Calculated properties

Within the study of a defect (r2SCAN, along one configuration coordinate), Te(I) in ordered Al2PI1.625Br1.375 (P1, No. 1) is found to have a FWHM of the defect emission band at 300 K of 0.35 eV and a defect electron-phonon coupling strength (Huang-Rhys S) of 11.0.
Within the study of a defect (r2SCAN, along one configuration coordinate), Na on Sr's site in Sr2PI (R-3m) is found to have a FWHM of the defect emission band at 300 K of 0.32 eV and a defect electron-phonon coupling strength (Huang-Rhys S) of 16.3.
P(S) in As2S11 (P1, No. 1) was studied in the study of a defect (r2SCAN+rVV10, along one configuration coordinate), where its FWHM of the defect emission band at 300 K equals 0.33 eV and its defect electron-phonon coupling strength (Huang-Rhys S) equals 11.6.
K(Sr) in LiSrMgGaSe4 (I-4, No. 82) was studied in the study of a defect (r2SCAN, along one configuration coordinate), where its FWHM of the defect emission band at 300 K equals 0.45 eV and its defect electron-phonon coupling strength (Huang-Rhys S) equals 27.9.